Simulation summary

[r2SCAN meta-GGA] SnBiSbTe4 (C2/m), sheet, 1 layer (remark: doubtful): E_vac − E_CBM = 4.14 eV
[DFT (PBEsol)] ordered Sn₀.₅Si₀.₅O₂(010) surface (Cmmm), 16.1 Å slab: E_vac − E_CBM = 5.71 eV
[rev-vdW-DF2] ZrSnS4 (C2/m), sheet, 1 layer: E_vac − E_CBM = 6.47 eV
[PBE+D2] Al₂CS(112̄0) surface (R3m), 10.4 Å slab: E_vac − E_CBM = 3.81 eV
[MS2] GeSb₂Se₂Te₂ (R3m), two-dimensional (2D) nanosheet, 1-layer slab (remark: doubtful): E_vac − E_CBM = 4.92 eV
[HSE06 hybrid DFT] Cr₂I₂ClBr₃, two-dimensional (2D) nanosheet (remark: doubtful): E_vac − E_CBM = 4.62 eV
[HSE06@PBE] Ga₆Se₅S, two-dimensional (2D) nanosheet (remark: doubtful): E_vac − E_CBM = 3.39 eV
[r2SCAN+D4] Al₄In₂TeSe₃S₂, two-dimensional (2D) nanosheet (remark: doubtful): E_vac − E_CBM = 3.80 eV
[r2SCAN meta-GGA] NaLaOSe(112̄0) surface (R3m), 6.0 Å slab: E_vac − E_CBM = 2.17 eV
[DFT (PBEsol)] B₂NP(112̄0) surface (P3m1), 10.1 Å slab: E_vac − E_CBM = 4.19 eV
[r2SCAN meta-GGA] ordered Sn₀.₂₅Si₀.₂₅Ge₀.₅(112̄0) surface (P3m1), H-capped slab of thickness 6.2 Å: E_vac − E_CBM = 3.07 eV
[DFT (PBEsol)] NaCl-type CsI(110) surface, 8.1 Å slab: E_vac − E_CBM = 1.68 eV [experimental value: CsI (Pm-3m): electron affinity = 0.1 eV]
[HSE06@PBE] hexagonal La2O3 (P-3m1), (0001) surface, 6.0 Å film: E_vac − E_CBM = 1.25 eV [experimental value: La2O3 (P-3m1): electron affinity = 1.9 eV]
[PBE+D3(BJ)] InSb, (110) film, about 12 Å thick, with P for the outermost Sb: E_vac − E_CBM = 4.24 eV
[DFT (PBEsol)] ordered AlAs₀.₈Sb₀.₂(100) surface (I4̄m2), 8.2 Å slab: E_vac − E_CBM = 4.33 eV
[HSE06@PBE] Zn₄S₂SeTe(010) surface (Cm), 6.1 Å slab: E_vac − E_CBM = 3.39 eV
[DFT (PBEsol)] PbTe, (010) surface slab, approximately 8 Å thick, with Se on the outermost Te sites: E_vac − E_CBM = 4.38 eV
[DFT-LDA] InGa2Al2As5 (R3m), (11-20) surface, 6.1 Å film: E_vac − E_CBM = 4.93 eV
[HSEsol] GaB₂As₃(110) surface (Cmc2₁), 16.1 Å slab: E_vac − E_CBM = 3.79 eV
[DFT-LDA] ordered ZnS₀.₅Se₀.₅(112̄0) surface (R3m), 4.0 Å slab: E_vac − E_CBM = 3.02 eV
[PBE0@PBE] PbCdS₂(101̄0) surface (R3̄m), 3.5 Å slab: E_vac − E_CBM = 3.13 eV
[HSE06 hybrid DFT] InGaPAs(112̄0) surface (R3m), 6.1 Å slab: E_vac − E_CBM = 4.54 eV
[DFT (PBE)] Na₂ReI₄Br₂, two-dimensional (2D) nanosheet: E_vac − E_CBM = 5.08 eV
[DFT-LDA] Al₄Te₂SeS, two-dimensional (2D) nanosheet (remark: doubtful): E_vac − E_CBM = 3.79 eV
[DFT (PBE)] InAlPSb(112̄0) surface (R3m), 6.4 Å slab: E_vac − E_CBM = 4.63 eV
[HSE06 hybrid DFT] α-cristobalite SiO₂(001) surface (P4₃2₁2), 8.8 Å slab: E_vac − E_CBM = 4.02 eV [experimental value: SiO2 (phase not stated): electron affinity = 0.9 eV]
[DFT (PBE)] CsSbF₆(112̄0) surface (R3̄), 8.2 Å slab: E_vac − E_CBM = 4.38 eV
[DFT-LDA] ordered Sc₀.₅Al₀.₅N(112̄0) surface (P3m1), 10.0 Å slab: E_vac − E_CBM = 2.38 eV
[PBE+D3] m-GaTe, two-dimensional (2D) nanosheet, 1-layer slab (remark: doubtful: the k-mesh, or the interpolation on it, may be too coarse): E_vac − E_CBM = 3.74 eV
[DFT-LDA] ordered Hf₀.₈Ti₀.₂Se₂ (C2/m), two-dimensional (2D) nanosheet, 2-layer slab: E_vac − E_CBM = 5.57 eV
[DFT-LDA] InAs, (110) film, about 13 Å thick, with Sb for the outermost As: E_vac − E_CBM = 4.43 eV
[HSE06@PBE] α-PbF₂(010) surface (Pnma), 7.7 Å slab: E_vac − E_CBM = 1.94 eV